1. monoclinic Ga<sub>2</sub>O<sub>3</sub>, calcium-vacancy pair (Ca<sub>Ga</sub>–V<sub>O</sub>), 6 O around the Ga site (mean 2.00 Å) and 3 Ga around the O site (mean 1.87 Å), M = 1 μ_B for charge 0, 0 μ_B for charge -1, charge 0 in its metastable form: DD-r2SCAN (remark: one charge is never the lowest (negative U); such values missed their lab check) emission width at 0 K (electron capture at charge 0) 0.55 eV
2. amorphous In-Ga-Zn oxide (In:Ga:Zn = 1:4:1), Ga atom (bonded to 5 O; 3.29 Å from the defect) at interstitial H (charge -1; as H on metal; nearest metals In at 1.8 Å, In at 3.0 Å, Ga at 3.1 Å, Ga at 3.2 Å and Ga at 3.2 Å): DFT-r2SCAN (remark: not checked against measurements; a learned potential made the glass; usually not the lowest form at this charge; includes a lasting rearrangement of the glass; without the cell's charged background, about 0.2 eV higher per unit of positive charge; with the core hole its sign may differ) initial-state Ga 1s binding-energy shift (relative to its element's mean in the defect-free film) -0.12 eV, initial-state Ga 1s binding-energy shift (relative to the same atom without the defect) 0.10 eV
3. ZrSiO4 (space group I41/amd), La on Zr's site next to interstitial H, in its lowest form at each charge: DFT-r2SCAN (remark: the pair may not be bound; not checked against measurements) relaxation volume (charge -2, Fermi level at the valence band top) 20.6 Å³, relaxation volume (charge -2, Fermi level at the conduction band bottom) 11.7 Å³, slope of the formation energy with tensile biaxial strain in the (001) plane (charge -2, Fermi level at the valence band top) -333 meV/%, slope of the formation energy with tensile strain under uniaxial stress along [100] (charge -2, Fermi level at the valence band top, minimum over orientations) -173 meV/%, slope of the formation energy with tensile strain under uniaxial stress along [100] (charge -2, Fermi level at the valence band top, maximum over orientations) -145 meV/%
4. rupture of the Si–N linkage upon HF<sub>2</sub>⁻ attack on Si(NH<sub>2</sub>)<sub>2</sub>(OH)–NHSiH<sub>3</sub> (a molecular model of silicon nitride) in aqueous media, extra explicit waters: 2, etchant: 1 M, mechanism: associative, path: alternative to the lowest found: DLPNO-CCSD(T)/CBS//B3LYP-D4 plus ωB97M-V/SMD solvation (remark: this method missed its lab check; ωB97M-V's Si-N barriers are far below those from measured etch rates) Gibbs energy barrier at 25 °C (largest rise from the reactants or any minimum reached first) 91.5 kJ/mol
5. pristine Ta-terminated θ-TaN (0001) surface, ordered monolayer of the phosphonic acid C18H39O3P (R-PO(OH)2 → RPO3H* + ½ H2, R = octadecyl), 1-molecule cell, 4.48 molecules/nm²: rev-vdW-DF2 number of gauche bonds in the tails 0 per cell, mean number of bonds to the surface 3 per molecule, mean bond length from the molecule's O to the surface's Ta 2.24 Å
6. Ge, nitrogen-tin pair (N<sub>Ge</sub>–Sn<sub>Ge</sub>), lowest-energy configuration for each charge state: DFT-r2SCAN lowest principal value of the elastic dipole (positive if it expands the crystal) (charge +1, Fermi level at the valence band top) -6.2 eV, middle principal value of the elastic dipole (positive if it expands the crystal) (charge +1, Fermi level at the valence band top) -6.2 eV, highest principal value of the elastic dipole (positive if it expands the crystal) (charge +1, Fermi level at the valence band top) -5.6 eV
7. diamond(111), with one H on each top C atom, etch step (*C)2CH2 + H(g) → (*C)CH3 + *C• (H• breaking the C-C back bond; once the site has reacted with 1 H2), 0.88 nm² cell: r2SCAN+rVV10 (remark: this method missed its lab check on barriers; its electronic state is in doubt; semilocal DFT tends to lower or remove radicals' barriers) reverse barrier 2.33 eV
8. amorphous Ga-Zn oxide (Ga:Zn = 2:1), Ga atom (bonded to 4 O; 3.61 Å from the defect) at interstitial H (charge +1; as a hydroxyl; nearest metals Ga at 2.3 Å, Zn at 2.6 Å, Zn at 2.6 Å, Ga at 3.1 Å and Zn at 3.1 Å): HSE06 on r2SCAN geometries (remark: such values missed their lab check; a learned potential made the glass) quadrupole coupling C_Q of ⁷¹Ga 22.3 MHz
9. amorphous In-Zn oxide (In:Zn = 2:1), O atom (bonded to 3 In and 1 Zn; 3.42 Å from the defect) at an O vacancy (charge 0; the missing O was bonded to 4 In; nearest metals In at 1.4 Å, In at 2.0 Å, In at 2.4 Å, In at 2.8 Å and Zn at 3.7 Å): DFT-r2SCAN (remark: not checked against measurements; a learned potential made the glass; with the core hole its sign may differ) initial-state O 1s binding-energy shift (relative to its element's mean in the defect-free film) -0.37 eV, initial-state O 1s binding-energy shift (relative to the same atom without the defect) 0.00 eV
10. AsGaIn≡As• centre near the interface of Al<sub>2</sub>O<sub>3</sub> on As-terminated In<sub>0.5</sub>Ga<sub>0.5</sub>As(001), 1.4 Å into the In0.5Ga0.5As from interface 2, the lower As-terminated (001) face of In0.5Ga0.5As against Al2O3, total charge 0, reaction: As-F + H2O → As-OH + HF: r2SCAN+rVV10 (remark: one path at one site in one model; the end was held apart, and is no minimum; the path dips below its end; the end differs between HSE06 and r2SCAN; not checked against measurements) reaction energy (final less initial state) 1.10 eV
11. ferroelectric Pca21-phase ZrO<sub>2</sub> with uncompensated V_O (1.56% of O sites), (111) film strained +2% biaxially, Zr<sub>32</sub>O<sub>63</sub> model cell, polarization reversed uniformly by way of the tetragonal structure: HSE06 on r2SCAN+rVV10 geometries (remark: not checked against measurements) switching barrier 28.5 meV per formula unit
12. monoclinic HfO<sub>2</sub>, carbon-lanthanum pair (C<sub>O</sub>–La<sub>Hf</sub>), charge -2, spin 1/2, on the O site with 4 Hf at a mean 2.20 Å, about C1 symmetry, nucleus: Hf with 6 O at 2.09 to 2.26 Å and 1 C at 2.20 Å, 2.2 Å from the atom with the most spin: DD-PBE0 on HSE06 geometries (remark: the isotropic part lacks core polarization) isotropic ¹⁷⁷Hf hyperfine coupling a -21.6 MHz, axial ¹⁷⁷Hf hyperfine coupling b (A∥ = a + 2b) 0.85 MHz
13. unterminated 4H-SiC(11-20) surface, Si atom (in Cl3Si; bonded to 3 Cl, and to C of the surface) of reacted SiCl4 (split into Cl3Si (on C and Si) and Cl (on Si)), adsorbed at an areal density of 0.93/nm²: r2SCAN on r2SCAN+rVV10 geometries (remark: other products may be lower; less sure, as electrons probably drifted into a level that the hole pulls down) Bader charge of Si (with the core hole, counting its charge) 2.01 e, adsorbate's gain of Bader electrons with the core hole (which overstates the charge transfer) 0.83
14. hexagonal La<sub>2</sub>O<sub>3</sub>, vanadium substituting for lanthanum, spin state with total moment 0 μB for defect charge +2 and 1 μB for defect charge +1: DFT-r2SCAN (remark: such barriers missed their lab check, and real ones can be far lower) Marcus capture barrier (electron capture at charge +2) 0.14 eV
15. short-circuited Ru(0001)/Hf<sub>0.5</sub>Zr<sub>0.5</sub>O<sub>2</sub>(111)/Ru(0001) capacitor with a polar Pca2_1 film, 6 cation planes thick, ordered alloy, hcp Ru strained to fit the film, abrupt single-domain model, polarization counted from cubic fluorite, with Sc in place of all the outermost cations and 1/2 O removed for each outermost cation at its top interface, polarized away from the top interface: r2SCAN+rVV10 (remark: not checked against measurements) out-of-plane zero-field polarization of the structure in the film's middle (counted from cubic fluorite) 29.7 μC/cm², electric displacement field in the film's middle 29.1 μC/cm², out-of-plane strain in the film's middle (relative to the bulk at the same in-plane lattice) 0.0 %, mean out-of-plane polar cation-anion offset in the bulk 0.17 Å
16. SiO2 on Si(110), O atom (bonded to 2 Si at 1.62 to 1.66 Å with an angle of 136°; 5.9 Å from the defect's centre; 0.2 Å into the amorphous SiO2 from the interface) at interstitial H (charge -1; 0.3 Å into the Si from the interface) in a stack: HSE06 ΔSCF (remark: atoms' shifts narrowly missed their lab check; one small model of the interface) core-level O 1s binding-energy shift (relative to the same atom without the defect) -0.23 eV
17. indium zinc oxide (amorphous, 5 In per 1 Zn), O atom (bonded to 4 In; 2.87 Å from the defect) at an O vacancy (charge +2; the missing O was bonded to 3 In; nearest metals In at 2.3 Å, In at 2.5 Å, In at 2.8 Å, In at 3.2 Å and In at 3.2 Å): DFT-r2SCAN (remark: not checked against measurements; a learned potential made the glass; without the cell's charged background, about 0.2 eV higher per unit of positive charge; with the core hole its sign may differ) initial-state O 1s binding-energy shift (relative to its element's mean in the defect-free film) 0.16 eV, initial-state O 1s binding-energy shift (relative to the same atom without the defect) 0.45 eV
18. α-Ga<sub>2</sub>O<sub>3</sub> (R-3c) containing 2.6×10²¹ cm⁻³ substitutional Zr on Ga sites (6.25% site fraction), neutral dopants in a periodic supercell, undoped r2SCAN lattice parameters, without SOC: DFT-r2SCAN (remark: not checked against measurements; the mass is rough, as the band is strongly mixed) band velocity relative to the undoped band's (corrected for the array's band folding, at the Fermi surface) 0.68
19. OH-terminated anatase TiO<sub>2</sub>(001) (4.7 terminal OH nm⁻²), surface Ti atom (bonded to 5 O, and to N of the adsorbate; 1.4 Å below the adsorbate-free surface's top heavy atom) beside intact adsorbed HfCp(NMe2)3, adsorbed at an areal density of 0.78/nm²: PBEsol ΔSCF on r2SCAN+rVV10 geometries (remark: its lab check passed, but had no case like this; the real surface's full reconstruction is left out; at best metastable, as a reacted form is lower; less sure, as electrons probably drifted into a level that the hole pulls down; less sure for a transition metal in a compound) core-level Ti 2p3/2 binding-energy shift (relative to the substrate's own line) -0.22 eV
20. clean (0001) surface of β-Si<sub>3</sub>N<sub>4</sub>, C atom (bonded to 3 H and C; C-C 1.51 Å) of intact adsorbed GaEt3, adsorbed at an areal density of 0.67/nm²: r2SCAN on r2SCAN+rVV10 geometries (remark: the surface is metastable, as it has a lower form; partly dissociated, with a bond stretched by over 18%; at best metastable, as a reacted form is lower) Bader charge of C (ground state) -0.10 e, Bader charge of C (with the core hole, counting its charge) -1.13 e, adsorbate's gain of Bader electrons with the core hole (which overstates the charge transfer) 0.21
21. InP (indium phosphide), iridium substituting for indium (Ir<sub>In</sub>), lowest-energy configuration for each charge state: DFT-HSE06 (remark: the spin is unsure) relaxation volume (charge 0) -16.4 Å³, slope of the formation energy with tensile biaxial strain in the (001) plane (charge 0, minimum over orientations) -3 meV/%, slope of the formation energy with tensile biaxial strain in the (001) plane (charge 0, maximum over orientations) 100 meV/%, slope of the formation energy with tensile strain under uniaxial stress along [110] (charge 0, minimum over orientations) -1 meV/%, slope of the formation energy with tensile strain under uniaxial stress along [110] (charge 0, maximum over orientations) 50 meV/%
22. the gas-phase silylation WOF4 + SiH2Cl2 → WO(SiHCl2)F3 + HF: ωB97M-V//ωB97X-D3(BJ) (ωB97X-V for some structures) Eckart tunneling factor at the highest transition state (100 °C) 2.8, Eckart tunneling factor at the highest transition state (200 °C) 1.8, Eckart tunneling factor at the highest transition state (300 °C) 1.5, Eckart tunneling factor at the highest transition state (400 °C) 1.3
23. free-standing (-111) slab of monoclinic (P21/c) Hf<sub>0.5</sub>Zr<sub>0.5</sub>O<sub>2</sub> with 6 cation layers, Hf/Zr alternating planes, bare surfaces, 2 Ga_Hf and 1 V_O per 44 Å² cell, dopants in the central layers: r2SCAN+rVV10 (remark: not checked against measurements; the k-mesh can miss a band edge) ionisation energy (face with the higher vacuum level) 6.92 eV, ionisation energy (face with the lower vacuum level) 6.80 eV, electron affinity (face with the higher vacuum level) 3.11 eV, electron affinity (face with the lower vacuum level) 3.00 eV, calculated band gap (counting any surface states) 3.80 eV
24. bare (0001)-oriented cobalt surface, Br atom (bonded to Hf, and to 3 Co of the surface; one of 2 alike) of intact adsorbed HfBr4, adsorbed at an areal density of 1.19/nm²: r2SCAN on r2SCAN+rVV10 geometries Bader charge of Br (ground state) -0.55 e, Bader charge of Br (with the core hole, counting its charge) -0.03 e, adsorbate's gain of Bader electrons with the core hole (which overstates the charge transfer) 0.63
25. free-standing single-layer hexagonal BN, one impact of a neutral 25 eV Ar atom, incident along the normal, aimed at a point 0.1 Å from the middle of the widest gap between the top atoms, on a line that passes 1.35 Å from N at the top and 1.38 Å from B at the top, slab at 0 K, depths below the host's highest atom, negative above it: r2SCAN molecular dynamics (remark: one trajectory, not a mean) kinetic energy of the projectile (at 1.2 fs) 25.02 eV, kinetic energy of the projectile (at 7.1 fs) 24.67 eV, kinetic energy of the projectile (at 13 fs) 22.22 eV, kinetic energy of the projectile (at 20.6 fs) 11.49 eV, kinetic energy of the projectile (at 22 fs) 9.16 eV, kinetic energy of the projectile (at 49.1 fs) 0.72 eV
26. H:Si<sub>0.5</sub>Ge<sub>0.5</sub>(100)-2×1 with both atoms of every dimer singly H-terminated, band of the C-C stretch of CH3 bonded to C (mixed with the N-C stretch of CH2 bonded to C and N; the lower in wavenumber of 2 such; 2 modes per cell) at the reacting site after the step Si-H* + Hf(NEtMe)4 → Si-Hf(NEtMe)3* + HNEtMe, 1.2 nm² surface cell: r2SCAN+rVV10 (remark: one random arrangement of the alloy; the product may have lower forms) harmonic wavenumber (intensity-weighted mean) 901 cm-1, harmonic wavenumber with D in place of H 743 cm-1
27. amorphous-phase SnO<sub>2</sub>, one He atom: rev-vdW-DF2 on r2SCAN+rVV10 geometries (remark: not checked against measurements; a learned potential made the glass) barrier to permeation (highest point of the easiest path through the glass, relative to the free gas, median over 5 cells) 1.66 eV, barrier to diffusion (highest point of the easiest path through the glass, relative to the lowest site, median over 5 cells) 1.43 eV
28. the aqueous reaction H2O + Ga(OH)2(OGaCl2(H2O))(H2O) → GaCl2(OH)(H2O) + Ga(OH)3(H2O), undissociated molecules at 1 mol/L in pure water, no explicit solvent: ωB97M-V/C-PCM//B3LYP-D4 (remark: checked against only a few measurements) Gibbs energy of reaction at 25 °C 46.1 kJ/mol
29. metal-insulator-metal stack (amorphous Al<sub>2</sub>O<sub>3</sub>, W(110) electrodes, O excess of 6.2 atoms/nm²), O atom (bonded to 3 Al at 1.77 to 1.94 Å; 1.5 Å from the defect's centre; 5.0 Å into the amorphous Al2O3 from the electrode's outer plane) at an O vacancy (3.8 Å into the amorphous Al2O3 from the electrode's outer plane) in a stack: DFT-r2SCAN (remark: one small model of the interface; the stack has a lower, rebuilt form; includes a wider rearrangement of the stack; a lower structure may be missing) Bader charge of O (ground state) -1.73 e
30. clean (111)-oriented copper surface, one impact of a neutral 50 eV Ar atom, normal incidence, impact parameters 1.39 and 1.43 Å to two top-layer Cu atoms, slab at 0 K, depth measured from the topmost host atom, positive inward: r2SCAN molecular dynamics (remark: one trajectory, not a mean) kinetic energy of the projectile (at 29.2 fs) 16.58 eV, kinetic energy of the projectile (at 38.8 fs) 1.74 eV, kinetic energy of the projectile (at 70.4 fs) 1.71 eV, kinetic energy of the projectile (at 108.5 fs) 2.74 eV, kinetic energy of the projectile (at 126.2 fs) 2.90 eV, kinetic energy of the projectile (at 160.7 fs) 2.93 eV
31. gaseous Cr(CO)4(NH3), name: amminetetracarbonylchromium: binary-encounter-Bethe (BEB) theory on Hartree-Fock orbitals with an ωB97M-V threshold (remark: not checked against measurements; its ionization threshold is unsure) total electron-impact ionization cross section at 8 eV 0.110 Å², total electron-impact ionization cross section at 10 eV 0.627 Å², total electron-impact ionization cross section at 12 eV 1.21 Å², total electron-impact ionization cross section at 15 eV 1.97 Å², total electron-impact ionization cross section at 20 eV 4.39 Å², total electron-impact ionization cross section at 30 eV 9.67 Å²
32. aqueous oxidation of the Si-H bond of SiH(GeH<sub>3</sub>)<sub>2</sub>-H (a SiGe cluster model) by H<sub>2</sub>O<sub>2</sub> with HCl, 1 mol dm⁻³ preassociated etchant, 3 further water molecules treated explicitly, oxidation in one elementary step: PBE0-D3(BJ)/SMD//B3LYP-D4 (remark: this method missed its lab check; the change with temperature is unreliable) log10 of the Eyring rate per bond in s⁻¹ (80 °C, 1 mol/L of preassociated etchant) -6.1